We ran DFT-r2SCAN on Ge diffusion in the Σ9 symmetric tilt grain boundary of fcc Au with (221) boundary plane and [1-10] tilt axis (remark: this method missed its lab check) and found that its segregation energy from its most stable site in bulk Au (negative if bound) is -0.35 eV.